Computed values

| Crystal | System | Theory | Remark | Energy of the proposed path's top above the separately adsorbed reactants [eV] |
|---|---|---|---|---|
| reaction ZrCl* + H* → Zr* + HCl* on Al-terminated D023-ZrAl3(110) | - | r2SCAN+rVV10//rev-vdW-DF2 | the same calculation in rev-vdW-DF2 missed its lab check; a lower minimum lies just before the saddle; no saddle was found on the path; the top lies below the separated reactants or products | 2.73 |
| reaction dmap* + HCOOH* → Hdmap* + HCOO* on Cu(111) | Hdmap: 1-dimethylamino-2-propanol, dmap: 1-dimethylamino-2-propoxide | optB88-vdW//rev-vdW-DF2 | the same calculation in rev-vdW-DF2 missed its lab check; no saddle, as the path falls straight to the products; the top lies below the separated reactants or products | -0.01 |
| the reaction MoO2I2* + Si* → MoO2I* + SiI* on Mo(111) | - | optB88-vdW//rev-vdW-DF2 | the same calculation in rev-vdW-DF2 missed its lab check; a bond is so stretched that an adsorbate may be little more than its pieces; no saddle, and the path may rise further; a reactant or product has no intact minimum | 1.27 |
| reaction Ti(N(CH3)2)2Cl2* + SiI3* → Ti(N(CH3)2)2Cl* + SiClI3* on Si/Ti-terminated C54-TiSi2(131) (axes a < b < c) | - | rev-vdW-DF2 | this method missed its lab check; close to its periodic image, so may depend on the cell's size; the barrier may be far too high, as the top wasn't joined to the reactant; no saddle, as the path falls straight to the products; a reactant or product has no intact minimum | 1.42 |
| reaction step from Al(CH3)2* and WCl6* to Al(CH3)2Cl* and WCl5* on the W(110) facet | - | r2SCAN+rVV10//rev-vdW-DF2 | the same calculation in rev-vdW-DF2 missed its lab check; no saddle was found on the path; further bonds break past the saddle | 0.14 |